Compound, Space group, Theory, Result
β-iron(II) molybdate, -, r²SCAN+U shifted to the HSE06 gap, refractive index at 589 nm normal to the ab plane 2.24; real part of the refractive index for E ∥ a at 589 nm 2.27; refractive index n along [010] at λ = 589 nm 2.30
tetragonal Ni6PdPt2, "P42/mnm, tetragonal", DFT-HSE06, calculated VBM–CBM gap 0.0 eV
tetragonal NaMnAs, "P4/nmm, tetragonal", DFT-r2SCAN, Weiss constant θ -2430 K; spin-wave velocity along the slowest direction 10 km/s
trigonal Nb3SeCl7, "P3m1, trigonal", r²SCAN+rVV10, mean atoms-in-molecules (AIM) charge on Nb 1.63 e; mean atoms-in-molecules (AIM) charge on Se -0.64 e; mean atoms-in-molecules (AIM) charge on Cl -0.61 e